compound  symmetry  functional  formation enthalpy [eV per atom]
sodium strontium lanthanum bromide (NaSrLaBr6)  P3  r2SCAN meta-GGA  -2.4
ordered ZnS0.5Se0.5  I-42d  PET-OMat-S (machine-learned potential)  -0.8
lithium cadmium gallium telluride (LiCd2GaTe4)  I-42m  DFT (PBEsol)  -0.5
intermetallic ScPt7  Fm-3m  PET-OMAD-S (machine-learned potential)  -0.5
intermetallic IrRe3  Pm-3m  HSE06 hybrid DFT  -0.1
Pb2MgSbBi  Cmc2_1  DFT (PBEsol)  -0.1
intermetallic Rh3CuAl4  Pmmm  PET-OMat-S (machine-learned potential)  -0.9
intermetallic Ni2InBi3  Amm2  r2SCAN meta-GGA  0.1